DFT results

| compound | symmetry | system | measured | functional | calculated bandgap energy [eV] |
|---|---|---|---|---|---|
| La4Zn2O | I4/mmm | (001) surface, 21.8 Å film | - | hybrid DFT (HSE06) | 0.0 |
| PbB2Se4 | I422 | (100) surface, 11.1 Å film | - | DFT-LDA | 1.4 |
| Cu₃AsSe₄(110) slab | Pmn2₁, No. 31 | thickness t = 10.1 Å | bulk Cu3AsSe4 (I-42m): band gap 0.88 eV (298 K) | DFT-LDA | 0.0 |
| IrRh3 | - | (111) film, about 11 Å thick | - | vdW-DF3-opt2 | 0.0 |
| Rh₂Ge | - | (100) thin film, thickness ≈ 11 Å, Au substituted for the outermost Rh | - | hybrid DFT (HSE06) | 0.0 |
| LaSc₂Al₂ | P4/mbm, No. 127 | - | - | hybrid DFT (HSE06) | 0.0 |
| Nb₂PtAl₃ | P6₃/mmc, No. 194 | - | - | hybrid DFT (HSE06) | 0.0 |
| BaSr₂Ag₁₂ | Fmmm, No. 69 | - | - | GAM | 0.0 |
| Ni₃PdCu | Cmcm, No. 63 | - | - | hybrid DFT (HSE06) | 0.0 |
| HgZnSe₂ | - | (100) thin film, film thickness ca. 11 Å, Miller–Bravais indices {10-10} in the hexagonal parent, S substitution at the outermost Se positions | - | hybrid DFT (HSE06) | 1.9 |
| SrLiSn | P-6m2, No. 187 | - | - | DFT (PBEsol) | 0.0 |
| La₄CoBi₂(100) slab | I4/mmm, No. 139 | thickness t = 5.0 Å | - | PBEsol+DMFT | 0.0 |